Computed values

- C15 Al₂Ca: PBEsol + Boltzmann transport (remark: the same calculation in r2SCAN missed its lab check) λ_mfp at 295 K, from ρλ/ρe-ph 11.2 nm, electronic mean free path at 295 K, weighted by contribution to the current 11.6 nm
- amorphous 2:2:1 indium-gallium-zinc oxide, Ga atom (bonded to 4 O at 1.84 to 1.88 Å), quenched structure 6, no defects: r2SCAN with semicore states (remark: such values missed their lab check; a learned potential made the glass) ⁷¹Ga C_Q 17.0 MHz
- *SiH₂OH → *SiHOH + *H on Mo₃Si(110) (Si-terminated): RPBE//rev-vdW-DF2 (remark: not checked against measurements) ΔE of reaction with adsorbates at infinite separation 0.12 eV
- antipolar orthorhombic (Pbca) Hf0.5Zr0.5O2 with Gd on 12.5% of the cation sites, Si on 6.25% of the cation sites and compensating vacancies on 3.12% of the O sites, stress-free, one quasi-random Hf13Zr13Gd4Si2O62 cell: r2SCAN (remark: not checked against measurements) smallest of the three pseudocubic lattice parameters 5.092 Å, intermediate-length cell edge in the pseudocubic setting 5.126 Å, longest edge of the pseudocubic cell 5.220 Å
- Pd2Si [P-62m], antisite disorder, long-range order parameter 0.50, where 1 is ordered and 0 random: PBEsol (remark: the lattice partly rebuilt itself on relaxing; a cell changed shape, which a film might not allow) typical Si–Si nearest-neighbor distance 2.86 Å, typical nearest-neighbor distance from Si to Pd 2.36 Å, typical Pd–Pd nearest-neighbor distance 2.74 Å
- InAs:Mg (F-43m, N_Mg = 2.8×10²⁰ cm⁻³, 1.56% of In sites), ordered doping with neutral centers, lattice parameters constrained to undoped r2SCAN+rVV10 values, excluding spin-orbit coupling: r2SCAN (remark: the same calculation in HSE06 missed its lab check) calculated Δ(EC − EV) on doping for the host-like band edges 0.035 eV
- gaseous [GaBr]2: PBE0-D3(BJ) dipole moment of the molecule, μ 0.01 D, HOMO level -6.70 eV, calculated HOMO-LUMO separation 4.91 eV, vibrational zero-point energy 4.1 kJ mol⁻¹, S°(298 K) 377 J/(mol K), strongest IR band position (harmonic) 168 1/cm
- gas-phase reaction Zn(N(CH3)2)(C2H5) → Zn(C2H5) + N(CH3)2: a collision-limit estimate on ωB97M-V//PBE0-D3(BJ) with Lindemann falloff (remark: not checked against measurements) log10 of the upper-bound first-order rate constant (s⁻¹) at 300 °C under 100 Pa of N₂ -7.0